Simulation summary

At the DFT-r2SCAN level, MnFe7 (R-3m) shows a ρ of 7.63 g/cm³, an energy relative to the most stable decomposition products of 57 meV atom⁻¹, a cohesion energy of 4.43 eV/atom and an electronic DOS g(EF) of 0.66 per eV per atom.